Within DFT-HSE06, Be on Al's site in α-Al2O3 (R-3c) (charge 0, spin 1/2, about C1 symmetry, nucleus: O with 4 Al at 1.87 to 2.03 Å, 2.46 Å from the atom with the most spin) is found to have an oxygen-17 hyperfine interaction tensor eigenvalue closest to zero of 2.73 MHz, a ¹⁷O A-tensor eigenvalue of intermediate magnitude of 2.84 MHz, a ¹⁷O HFC principal value A_ii (greatest in magnitude) of -65.7 MHz and a core-polarisation term of the isotropic ¹⁷O HFCC of 18.9 MHz.

gaseous Hf(CF3)(NMe2)3⁺ (doublet, rearranged, cation of: tris(dimethylamido)(trifluoromethyl)hafnium) was studied in ωB97X-D3(BJ), where its minimum Hf-C distance equals 2.243 Å and its minimum Hf-N distance equals 1.979 Å.

Within PBEsol on r²SCAN geometries, Ti on Zr's site in amorphous Zr41Si11N48 (mean over sites) (remark: not checked against measurements; a learned potential made the glass; sites were chosen for an easy hop of the host's atom) is found to have a binding energy to a neighboring Zr vacancy (positive = attractive) of -0.16 eV, an E_m into a neighbouring V_Zr of 1.83 eV and an activation energy offset from zirconium self-diffusion by vacancy hopping (migration energy difference minus vacancy binding energy) of -0.04 eV.

Within DFT-PBEsol, zinc blende ZnS doped with 41.7% Cd on the cation sites (no applied stress, one SQS realization with cell contents Zn28Cd20S48) (remark: not checked against measurements) is found to have an a lattice parameter of 5.547 Å.

Within r²SCAN molecular dynamics, the recoil ejection of Mo from the surface of initially clean Mo(110) surface with Cl at a coverage of 4.8 × 10¹⁴ cm⁻² (single MD trajectory, 9.989 eV outward normal recoil of Mo (10 Mo-Mo, 2 Mo-Cl surface bonds, depth 1.82 Å below the top atom), cell area 0.84 nm², 0 K) is found to have a normal component of the Mo kinetic energy after 143.76 fs of 0.79 eV, a normal component of the Mo kinetic energy after 192.88 fs of 0.43 eV and a normal component of the Mo kinetic energy after 255.4 fs of 0.24 eV.

substitutional Ru on Ti sites at the (131) twin boundary in C54 TiSi2 (solute density 1.37 per nm², axis labels chosen so that a < b < c) was studied in r²SCAN + Landauer transport (remark: this method missed its lab check on pure metals' clean boundaries; may not be converged), where its ΔRA relative to the clean boundary equals 0 fΩ m², its areal resistance equals 1.94 fΩ m², its mean electron reflectivity equals 54.7 % and its ballistic Landauer conductance per unit area equals 0.2825 ×10¹⁵ S/m².

Within r²SCAN+rVV10, the band of the antisymmetric C-H stretch of CH3 bonded to N (mixed with the symmetric C-H stretch of CH3 bonded to N; the lower in wavenumber of 2 such; 6 modes per cell) at the reacting site after the step Hf(NMe2)4 → Hf(NMe2)3* + NMe2* on bare (111)-oriented Al (cell area 1.1 nm²) (remark: not checked against measurements; the product may have lower forms) is found to have an infrared intensity per cell for polarization perpendicular to the surface of 65 km/mol.

an N dangling bond (backed by three Ga) with added F near the interface of Al2O3 on GaN(0001) (1.2 Å into the GaN from interface 2, the N face, (000-1), of GaN against Al2O3) was studied in DFT-HSE06 (remark: one site in one model; a lower structure may be missing; the passivant doesn't stay bonded at the defect; the defect moves or rebonds away from this site; its depth differs with its charge; this method missed its lab check), where its trap energy E_T − E_V for the 0/-1 transition, with respect to the GaN valence band equals 0.91 eV and its trap energy E_T − E_V for the -1/-2 transition, with respect to the GaN valence band equals 1.68 eV.

A Fe_i center in ceria (CeO2) (No. 225) was studied in r²SCAN with HSE06 band edges (remark: a lower state may be missing; less sure for a partly filled d or f shell; r2SCAN misplaces the host's 4f levels; the host's gap may be too narrow), where its (4+/3+) transition level above the valence band equals 0.93 eV, its (4+/3+) transition level below the conduction band equals 2.70 eV, its (3+/2+) triple donor level above the valence band equals 1.41 eV, its (3+/2+) triple donor level below the conduction band equals 2.22 eV, its (2+/+) double donor level above the valence band equals 1.92 eV and its (2+/+) double donor level below the conduction band equals 1.70 eV.

gaseous Sc(OH)(OEt)2 (name: diethoxo(hydroxo)scandium) was studied in binary-encounter-Bethe (BEB) theory on Hartree-Fock orbitals with an ωB97M-V threshold (remark: not checked against measurements), where its total ionization cross section at an incident electron energy of 70 eV equals 18.6 Å², its total ionization cross section at an incident electron energy of 100 eV equals 18.6 Å², its total ionization cross section at an incident electron energy of 200 eV equals 15.4 Å², its total ionization cross section at an incident electron energy of 500 eV equals 9.33 Å² and its total ionization cross section at an incident electron energy of 1000 eV equals 5.73 Å².

The S_Si–As_Si center in c-silicon (charge 0, spin 1/2, about Cs symmetry, nucleus: Si with 4 Si at 2.36 to 2.37 Å, 5.88 Å from the atom with the most spin, mean of 2 alike) was studied in PBEsol on HSE06 geometries (remark: the cell is far too small for this state; the isotropic part lacks core polarization), where its A_iso(²⁹Si) equals -19.2 MHz and its ²⁹Si dipolar hyperfine coupling T (A∥ = a_iso + 2T) equals -0.37 MHz.

the reaction Si2H6* → SiH3SiH2* + H* on Ni/Si-terminated NiSi(111) precovered with 1.9 (EtCp) per nm² (1.54 nm² cell) was studied in harmonic transition-state theory on RPBE//rev-vdW-DF2 (remark: any barrier to entering the layer is left out), where its decadic logarithm of the reactive sticking coefficient at 300 °C in the absence of blocking by the layer equals -8.6.